Q: What does ωB97X-D3(BJ) give for gaseous TaBr4 (name: tantalum tetrabromide)?
A: The zero-point vibrational energy (ZPVE) is 0.090 eV, the harmonic wavenumber of the lowest-frequency vibration is 45 cm-1 and the largest harmonic wavenumber is 300 cm-1.

Task: estimate the HSE result for Au replacing Zr in polar orthorhombic ZrO₂ (μ_i = μ_i(pure element) for every species) (remark: a hybrid suits this metal reservoir poorly; not checked against measurements).
Answer: E_f(q = -3, E_F = E_VBM) 20.66 eV

Q: What does GGA-PBEsol give for Ta_5 cluster on monolayer WSe₂ (unreacted with the surface) (remark: the same calculation in r2SCAN+rVV10 missed its lab check; rests on an intact structure that is metastable against reacting with the surface; the flat form isn't level)?
A: The energy of the heaped or upright form less the flat-lying form is -2.20 eV.

Q: What does r²SCAN with half a core hole give for an O atom (neighbours Ga at 1.89 Å (which has 5 O), Zn at 1.93 Å (4 O), Zn at 1.95 Å (4 O), Zn at 2.20 Å (5 O)) in underdense amorphous InGaZnO₄ of density 5.53 g/cm³ (quenched structure 3, no defects, broadening of 1 eV, energy axis shifted so the ZnO peak matches experiment) (remark: such values missed their lab check; a learned potential made the glass)?
A: The O K-edge XANES onset energy at σ = 0.25 Mb is 532.87 eV, the absorption-weighted mean photon energy ⟨E⟩ at the O K edge from 528 to 548 eV is 539.22 eV, the O K-edge NEXAFS peak position (1st of 3) is 534.9 eV, the O K-edge photoabsorption peak location (no. 2 of 3) is 542.1 eV and the O K-edge XANES peak position (peak 3 of 3) is 545.2 eV.

Task: estimate the r²SCAN + spin-orbit coupling result for triclinic Hf₃Ni₇ [P1̄] (r2SCAN-relaxed structure, a < b < c).
Answer: product of bulk resistivity and electron mean free path ρ_0λ (constant λ, conductivity averaged over directions) 23.7 ×10⁻¹⁶ Ω m²

Task: estimate the RPBE + defect scattering theory result for off-center Si on Lu's site in LuSi [Cmcm] (remark: not checked against measurements).
Answer: average residual resistivity per at.% over crystal directions, dilute limit 41.8 μΩ cm per at.%

Task: estimate the r²SCAN+rVV10 result for ZnEt2 adsorbed on bare GaAs(110) (adsorbed as the whole molecule, 0.74 per square nanometre) (remark: at best metastable, as a reacted form is lower in r2SCAN+rVV10).
Answer: shortest Zn-As bond length between adsorbate and surface 2.95 Å, largest change in zinc-carbon bond length on adsorption 0.064 Å and largest change in carbon-hydrogen bond length on adsorption 0.013 Å

Q: What does ωB97X-D3(BJ) give for gaseous Zn(OH)⁺ (singlet, cation of: hydroxozinc)?
A: The q_Hirshfeld(Zn) is 1.11 e and the hydroxo ligand Hirshfeld charge q(OH) is -0.11 e.

Q: What does HSE06 on r²SCAN geometries give for an O atom (bonded to 2 In, 1 Ga and 1 Zn; 3.76 Å from the defect) at an O vacancy holding one H (charge +1; as H on metal; the missing O was bonded to 2 In, 1 Ga and 1 Zn; nearest metals Ga at 1.9 Å, In at 2.4 Å, In at 2.5 Å, Zn at 2.6 Å and In at 3.4 Å) in amorphous 3:1:1 indium-gallium-zinc oxide (remark: such values missed their lab check; a learned potential made the glass)?
A: The ¹⁷O NMR quadrupolar coupling parameter C_Q is 2.64 MHz.

Task: estimate the rev-vdW-DF2 result for the reaction MoO2Br2(g) + 5 SiH2I2(g) → MoSi2(s) + SiBr2(g) + 2 SiO(g) + 5 H2(g) + 5 I2(g) (remark: this method missed its lab check, putting depositions too far uphill).
Answer: ΔE_el for the reaction 7.98 eV, free energy of reaction, ΔG_r, at 200 °C and a partial pressure of 1 bar for each gas 3.84 eV, free energy of reaction, ΔG_r, at 300 °C and a partial pressure of 1 bar for each gas 3.05 eV and free energy of reaction, ΔG_r, at 400 °C and a partial pressure of 1 bar for each gas 2.26 eV

Task: estimate the ωB97M-V//ωB97X-D3(BJ) result for the gas-phase ligand-exchange reaction Ir(CH₂CHCH₂)(CO)₃ + Si₂H₆ → IrH(CO)₃ + CH₂CHCH₂SiH₂SiH₃ (remark: not checked against measurements; part of the path wasn't followed, so the barrier may be higher; one step's saddle wasn't found in DFT).
Answer: singlet TS enthalpy at 298 K with respect to the isolated reactants (step 2 of 2) 88.1 kJ mol⁻¹

Q: What does ωB97X-D3(BJ) give for gaseous MoCpF⁻ (doublet, anion of: (cyclopentadienyl)fluoromolybdenum)?
A: The q_Hirshfeld(Mo) is 0.06 e, the total Hirshfeld charge of the cyclopentadienyl group is -0.67 e, the q_Hirshfeld(F) is -0.39 e, the unpaired spin population on molybdenum from Hirshfeld analysis is 0.87, the Hirshfeld spin density on the cyclopentadienyl ligand is 0.13 and the unpaired spin population on fluorine from Hirshfeld analysis is 0.00.

Task: estimate the transition-state theory on optB88-vdW//r²SCAN+rVV10 result for the reaction N-H* + Hf(NMe2)4 → N-Hf(NMe2)3* + HNMe2 (Hf(NMe2)4 = tetrakis(dimethylamido)hafnium) on NH/TiN(111) (1 ML, adsorbed at the next-layer N sites) (surface cell area 0.93 nm², p = 10 Pa) (remark: r2SCAN+rVV10 missed its lab check on sticking probabilities; crowded by its periodic images).
Answer: activation energy of the reaction from the adsorbed state, from the local Arrhenius slope at 250 °C 0.74 eV, log10 of the surface reaction rate constant relative to the adsorbed state, k in s⁻¹, T = 250 °C 3.5 and log10 of the reaction probability per impingement at T = 250 °C -6.9

Task: estimate the ωB97M-V//ωB97X-D3(BJ) result for gaseous IrMeF2⁺ (quartet, cation of: difluoro(methyl)iridium) (remark: the doublet is spin-contaminated, so the true gap may differ much).
Answer: E_el(doublet) − E_el(quartet) 0.35 eV

Q: What does r²SCAN-D4//ωB97X-D3(BJ) give for the gas-phase dissociative electron attachment e⁻ + Si(iPr)F2 → Si(iPr)F⁻ + F (remark: not checked against measurements)?
A: The thermochemical threshold at 0 K is 4.75 eV.

Task: estimate the r²SCAN with semicore states result for an In atom (bonded to 5 O at 2.03 to 2.18 Å) in amorphous In-Ga-Zn oxide (In:Ga:Zn = 4:1:1) (defect-free, quenched sample 4) (remark: such values missed their lab check, which had only other elements; a learned potential made the glass).
Answer: C_Q (e²qQ/h) of ¹¹⁵In 206 MHz

Q: What does ωB97X-D3(BJ) give for the saddle point for gas-phase formation of SiH₂FSiF₃ from SiF₄ and SiH₂ by insertion (on the singlet potential energy surface)?
A: The length of the Si-F bond being cleaved is 1.67 Å, the Mayer bond order for the Si-F bond being cleaved is 0.86, the Si–Si bond-forming distance is 2.58 Å, the MBO(Si–Si) for the bond being formed is 0.51, the incipient Si–F bond distance is 2.14 Å and the Mayer bond order of the forming Si-F bond is 0.28.

Q: What does r²SCAN-D4//ωB97X-D3(BJ) give for the gas-phase ion-pair formation e⁻ + MoCl5(NHMe2) → MoCl4(NHMe2)⁺ + Cl⁻ + e⁻ (remark: not checked against measurements)?
A: The thermochemical threshold at 0 K is 6.40 eV.

Q: What does PBE0-D3(BJ) on r²SCAN+rVV10 geometries give for one He atom in OSG network (SiCOH) of composition Si₂₂C₂₂O₃₃H₆₆ with as many CH3 groups as silicon atoms (lowest-energy solute site in one amorphous cell, centred 2.59 Å from the nearest atom of the solute-free host, minimum solute–host separation r(He–H) = 2.63 Å) (remark: not checked against measurements; the glass is a bond-switching model)?
A: The solution energy E_sol (gas-phase reference, negative = bound) is -0.03 eV.

Q: What does DFT-LDA give for vacancy-compensated Sr-doped Pca2₁ Hf₀.₅Zr₀.₅O₂, Sr on 9.38% of cation sites and vacancies on 4.69% of O sites (σ = 0, Zr₁₅Hf₁₄Sr₃O₆₁ SQS (one configuration), monodomain, direction 1 = longest axis, direction 3 = +P defined from the fluorite structure) (remark: not checked against measurements)?
A: The piezoelectric coefficient d33 is -4.6 pm/V, the piezoelectric coefficient d31 is 6.0 pm/V, the piezoelectric coefficient d32 is -3.7 pm/V, the piezoelectric coefficient d15 is 8.4 pm/V, the piezoelectric coefficient d24 is 11.7 pm/V and the d33,f (clamped film, along c) is -3.65 pm/V.

Q: What does ωB97X-D3(BJ) give for gaseous InF3(C2H4)⁺ (doublet, rearranged, cation of: (ethylene)trifluoroindium)?
A: The zero-point vibrational energy (ZPVE) is 1.617 eV.

Q: What does HSE06 ΔSCF on r²SCAN geometries give for a Zn atom (neighbours O at 1.89, 1.92 and 1.92 Å; nearest metal Zn at 3.06 Å; 2.65 Å from the defect) at an O vacancy (charge +2; the missing O was bonded to 1 In and 3 Zn; nearest metals In at 2.3 Å, Zn at 2.4 Å, Zn at 2.5 Å, Zn at 2.7 Å and Zn at 3.3 Å) in non-crystalline In-Zn oxide of metal composition In:Zn = 1:2 (remark: not checked against measurements; a learned potential made the glass; without the cell's charged background, about 0.2 eV higher per unit of positive charge)?
A: The Zn 2p core-level shift (CLS) from the mean Zn binding energy in the pristine film is 0.68 eV.

Q: What does RPBE//r²SCAN+rVV10 give for the ligand transfer F* + GeCl4 → Cl* + GeFCl3, which hands Cl to a top Hf atom (originally bonded to 6 F) on HfF₄(100) (1.52 nm² slab cell) (remark: r2SCAN+rVV10 missed its lab check on barriers)?
A: The intrinsic activation energy (relative to the adsorbed reactant) is 0.67 eV, the E_TS relative to the separated reactants is 1.29 eV, the reverse reaction barrier with the products still adsorbed is 0.15 eV and the effective barrier including desorption, defined as the largest rise from any state to a later state is 1.29 eV.

Task: estimate the PBE0-D3(BJ)//ωB97X-D3(BJ) result for the gas-phase ion-pair formation e⁻ + SiMe2(NEtMe) → SiMe(NEtMe)⁺ + CH3⁻ + e⁻ (remark: not checked against measurements).
Answer: thermochemical threshold at 0 K 9.51 eV